{"compound": "rock-salt SrS", "space_group": "Fm-3m", "system": "S self-interstitial, in the growth that favours it most", "method": "r2SCAN+rVV10 with HSE06 band edges", "formation energy (charge +2, Fermi level at VBM) [eV]": 1.17, "formation energy (charge +1, Fermi level at VBM) [eV]": 1.24, "formation energy (charge 0, Fermi level at VBM) [eV]": 1.64, "formation energy (charge -2, Fermi level at VBM) [eV]": 8.27}
{"compound": "Hg2P2O7·2H2O", "space_group": "P-1", "system": "O-site vacancy, site 2i at 0.12 0.17 0.56, in equilibrium with the phases into which the crystal would decompose", "method": "r2SCAN with HSE06 band edges", "remark": "further charges may be stable", "formation energy (E_F = E_g/2) [eV]": 1.35}